DFT results

r2SCAN gives LiHgPO₄ [P-42₁m] an avg. Bader vol. (Li) of 3.1 Å^3, an avg. Bader vol. (Hg) of 19.5 Å^3, an avg. Bader vol. (P) of 2.8 Å^3 and an avg. Bader vol. (O) of 15.1 Å^3.
r2SCAN gives GaZn$_{7}$Sr$_{2}$ [P-4m2, no. 115] a mean atomic volume of 20 Å3/atom.
r2SCAN predicts that Zr$_{2}$Sc$_{3}$YN$_{6}$ [C2/m, no. 12] has a worst-axis resistivity scaling figure of merit ρ$_{0}$ × λ of 16.1 ×10⁻¹⁶ Ω m².
r2SCAN gives ZnNi$_{9}$Cr$_{2}$ [P4/mmm, no. 123] a d$_{NN}$(Cr–Ni) of 2.48 angstrom, a Ni–Ni nearest-neighbor distance of 2.49 angstrom and a d$_{NN}$(Ni–Zn) of 2.49 angstrom.
r2SCAN+rVV10 gives LaAgCs$_{2}$Br$_{6}$ [Fm-3m, no. 225] a highest Br NQR frequency of 34.3 MHz.
r2SCAN predicts that AlFe$_{2}$Sc$_{2}$ [Immm, no. 71] has a mean atomic volume of 17 Å3/atom.
r2SCAN gives SnRhBa$_{4}$ [C2/c, no. 15] a worst-axis resistivity scaling figure of merit ρ$_{0}$ × λ of 105 ×10⁻¹⁶ Ω m² and a transport spin polarization P$_{t}$ of 24 %.
r2SCAN predicts that Co$_{13}$Nd$_{3}$B$_{2}$ [P6/mmm, no. 191] has a Nd 5d orbital occupancy per atom of 2.5, a neodymium 5d band centre (filled states only, Fermi level at zero) of -2.86 eV, a Co 3d orbital occupancy per atom of 7.8, a cobalt 3d band centre (filled states only, Fermi level at zero) of -2.57 eV, a B 2p orbital occupancy per atom of 2.7 and a boron 2p band centre (filled states only, Fermi level at zero) of -3.96 eV.
r2SCAN gives InK$_{5}$O$_{4}$ [Pmmn, no. 59] a ⟨q$_{Bader}$⟩(K) of 0.80 e, a ⟨q$_{Bader}$⟩(In) of 1.65 e and a ⟨q$_{Bader}$⟩(O) of -1.41 e.
r2SCAN gives AlMgBi$_{2}$O$_{6}$ [P2$_{1}$/c, no. 14] a Bi 6s partial density of states at the Fermi level per eV per Bi atom of 0.39, a Bi 6p partial density of states at the Fermi level per eV per Bi atom of 0.025, an Al 3p partial density of states at the Fermi level per eV per Al atom of 0.016 and an O 2p partial density of states at the Fermi level per eV per O atom of 0.51.
r2SCAN gives CoNb$_{4}$P [P4/mcc, no. 124] a Nb 4d orbital occupancy per atom of 4.3, a niobium 4d band centre (filled states only, Fermi level at zero) of -2.23 eV, a Co 3d orbital occupancy per atom of 7.8, a cobalt 3d band centre (filled states only, Fermi level at zero) of -2.21 eV, a P 3p orbital occupancy per atom of 3.5 and a phosphorus 3p band centre (filled states only, Fermi level at zero) of -5.12 eV.
r2SCAN+U predicts that Ce$_{4}$CBr$_{4}$Cl [C2/m, no. 12] has a μ_0M_s of 0.025 T and a spin polarization ratio at the Fermi level of -21 %.